Crystal	Symmetry	Case	Method	Remark	Relative energy ΔE with respect to the most favorable terrace site [eV]
copper	Fm-3m	adsorbed atomic Si on the (111) surface, vicinal (332) face without reconstruction, 11.7 Å terraces separated by close-packed B ledges (triangular microfacets), one Si per 7.6 Å of ledge, occupying an hcp hollow at the centre of the terrace and bonding to 3 terrace Cu	RPBE on rescaled PBEsol geometries	not checked against measurements	0.04